When a (0001) slab of Sm6NpO12 (space group R-3) is calculated with r2SCAN (remark: 4f levels left out), the E_vac − E_VBM is 5.38 eV.

When La4MgSi3O13 (space group P63) is calculated with r2SCAN, the average volume per atom is 13.2 A^3/atom.

We ran r2SCAN on Y2IrGe2 (space group C2/m) and found that its K0 is 106 GPa.

We ran r2SCAN+U on K2Li3FeO4 (space group P21/c) and found that its magnetic moment is 0.00 μB per atom.

We ran r2SCAN on DyScPtCu (space group Pmc21) and found that its average volume per atom is 19.9 A^3/atom.

When a (102) slab of TiNi2Cu (space group Pmmn) (no spin) is calculated with r2SCAN, the surface energy γ is 2.35 J/m^2.

We ran r2SCAN on a (001) slab of LaBiSe (space group P4/nmm) and found that its r2SCAN-calculated energy of nondissociative adsorption of H2 is -0.12 eV.

We ran r2SCAN on AgZn3GaS5 (space group P1) and found that its density ρ is 4.36 g/cc, its energy above the convex hull of competing phases is 13 meV/atom and its E_coh is 3.32 eV/atom.